Simulation summary

At the GGA-PBEsol level, substitutional Co in cubic V [Im-3m, No. 229] (1 in 32) shows a density of states within about 0.4 eV of the Fermi level of 1.513 states/eV per atom.
According to BEEF-vdW, the (110) surface of ZrTi2Fe3 [P4/mmm] (6.3 Å film) (remark: doubtful) has a density of states within about 0.2 eV of the Fermi level of 1.042 states/eV per atom, a spin polarisation near the Fermi level of -44.99 % and a largest spin moment on one atom of 1.558 μB.
At the r²SCAN+rVV10 level, a neutral Co vacancy (next to 11 Co and 1 Ti) in TiCo8 [I4/mmm] (27-atom cell, Ti-rich) (remark: doubtful: it includes the strain energy of another functional's geometry) shows a formation energy of 1.76 eV.
According to GGA-PBEsol, monoclinic ordered Si0.5Ge0.5O2 [C2, No. 5] (remark: doubtful: the cell and its end members may not have kept one structure) has an energy of mixing from SiO2 and GeO2 in the Ibam structure of 8.615 meV/atom.
According to AM05, Hg replacing Al in purple plague (Al2Au) (1 in 16) has a density of states within about 0.4 eV of the Fermi level of 0.298 states/eV per atom.
According to PET-OMat-S (machine-learned potential), tetragonal Pd8Mg [I4/mmm, No. 139] has a bulk modulus of 146 GPa.
At the vdW-DF level, P replacing O (2-fold site) in monoclinic Ti2In2O7 [C2/m, No. 12] (1 in 21) shows a net spin moment of the cell of 1 μB and a largest spin moment on one atom of 0.729 μB.
At the r²SCAN level, a neutral Zr antisite on the Nb site in trigonal NbTiZr4N6 [P3m1, No. 156] (48-atom cell, from the pure elements) shows a formation energy of -1.75 eV.
According to PET-OMAD-S (machine-learned potential), Mg replacing Zn (site 3 of 3) in trigonal Zn3Hg4CdS8 [P3m1, No. 156] (1 in 9) has a substitution energy of -1.36 eV.
According to GGA-PBEsol, CsNa2H3 [Immm] has a theoretical smallest direct gap of 3.138 eV.
According to PET-OMat-S (machine-learned potential), rhombohedral Sn4NiCo [R-3m, No. 166] has a lowest optical phonon at the zone centre (negative if imaginary) of 70.98 cm⁻¹.
According to GGA-PBEsol, Ti6Ga2C [Fm-3m] (remark: without LO-TO splitting) has a highest zone-center phonon of 643 cm-1.
At the HSE level, a neutral Al antisite on the In site in orthorhombic Al4GaIn2P7 [Imm2, No. 44] (28-atom cell) shows a theoretical widest gap near the Fermi level of 2.072 eV and a theoretical gap between filled and empty levels of 2.072 eV.
According to vdW-DF3-opt2, the (110) face of orthorhombic ZnCaSrAs2 [Cmc2_1, No. 36] (8.2 Å film) (remark: doubtful: it includes the strain energy of another functional's geometry) has a surface energy of 1.04 J/m2.
According to PBEsol+DMFT, trigonal Mo2WO8 [P-3m1, No. 164] has a largest lasting moment of a d shell in the paramagnet of 0.097 μB, a largest instantaneous moment of a d shell of 1.592 μB and a mass enhancement of the quasiparticles of 1.070.
At the r²SCAN level, Br replacing O (4-fold site) in M-fergusonite NbLuO4 (1 in 16) shows a theoretical widest gap near the Fermi level of 3.006 eV and a theoretical gap between filled and empty levels of 0.555 eV.